[r2SCAN] tetragonal Rb2CaH4 [I4/mmm, tetragonal]: calculated band gap = 3.8 eV
[r²SCAN+rVV10] GdBi17Sb6Se36 [Pm]: volume = 29 Å³ per atom
[r²SCAN+rVV10] rhombohedral InSiS3 [R-3, rhombohedral]: bulk modulus = 37 GPa
[a hydrogen-like model (on r²SCAN+rVV10's band mass)] trigonal Sr2CaO3 [P-3m1, trigonal], lanthanum substituting for strontium (remark: a hydrogen-like estimate): La's donor level below the conduction-band bottom, by HSE06 = 0.03 eV, defect's deepest level by HSE06, from the nearer band edge = 0.03 eV
[r²SCAN+rVV10] monoclinic GdCu8Cd3GaGe3Te4Se12 [Pm, monoclinic]: energy of formation = -0.5 eV per atom
[r2SCAN] NaBiS2 [C2/c], (11-1) surface: ionization potential = 4.7 eV
[r2SCAN] KNbO3 [Pm-3m], (100) surface: surface energy = 1.0 J/m²
[r²SCAN+rVV10] monoclinic K3Sr16Sm5Sb2S22 [Cm, monoclinic] (remark: 4f moments left out): net moment = 0.0 μB per atom
[PBEsol] (100)-oriented tetragonal YbRh2Ge2 surface [P4/nmm, tetragonal]: surface energy = 1.4 J/m²
[r2SCAN] MgZn2As2 [P-3m1], (01-11) surface: surface energy = 0.6 J/m²
[r2SCAN] cubic La2N3 [I-43d, cubic]: calculated band gap = 0.4 eV
[derived from the study of a defect (r²SCAN, against HSE06's band edges), and from the study of self-trapping (r²SCAN, with the carrier's self-interaction removed)] LBO (LiB3O5) [Pna21]: cost of replacing a hole by a proton = -1.21 eV
[r²SCAN+U] alpha-Al2O3: bulk modulus = 256 GPa [measured: bulk modulus = 254 GPa (corundum, polycrystal, 298 K)]
[r2SCAN] ordered inverse spinel Mg2VO4 [P4122, tetragonal], element: O: energy of a vacancy of O in a face = 4.12 eV
[a learned potential, on a structure that the potential relaxed and DFT didn't] trigonal Zr12Te23 [P31m, trigonal]: volume by a learned potential, on a structure that it relaxed and DFT didn't = 30.48 Å³ per atom, formation energy by a learned potential, on a structure that it relaxed and DFT didn't = -0.982 eV per atom, energy above rivals by a learned potential, on a structure that it relaxed and DFT didn't = 50 meV per atom
[r2SCAN] (1-10)-oriented triclinic GdAgHg7Cd3Te4Se8 surface [P1, triclinic]: surface energy = 0.2 J/m²